Computed values

| Crystal | System | Functional | Remark | Result |
|---|---|---|---|---|
| the aqueous cleavage of the Ge-H bond of GeH3-H by OH⁻ with N(CH3)4⁺ | 3 further explicit waters, etchant at 1 mol/L, its parts already together, associative path | ωB97M-V/SMD//B3LYP-D4 | this method missed its lab check; a structure keeps a stray imaginary mode | G(TS3, H transfer) − G(isolated reactants) at 25 °C 109.4 kJ mol⁻¹ |
| HF-mediated Ga–As bond scission in the GaAs model cluster Ga(OH)2(H2O)-AsH2 in water | no explicit water beyond the model, etchant concentration 1 mol·L⁻¹, initial binding of the new group at the metal | r²SCAN-D4/SMD//B3LYP-D4 | this method missed its lab check; in ωB97M-V/SMD it lies below a neighboring minimum, so is no barrier from that side; the vibrations don't confirm a saddle; includes the metal's uptake of water; the metal may hold too few waters | free energy of the third transition state (Ga-As bond breaking) with respect to the isolated reactants at 25 °C -18.5 kJ mol⁻¹ |